Al2V4O9 in P-3c1 was studied in r²SCAN (remark: the magnetic order is undecided), where its largest atomic moment equals 1.48 μB and its magnetisation equals 0.00 T.
MgB in R-3m was studied in r²SCAN, where its root-mean-square Fermi velocity equals 8.29 10⁵ m/s, its plasma frequency along a equals 6.11 eV, its plasma frequency along b equals 6.11 eV and its plasma frequency along c equals 4.97 eV.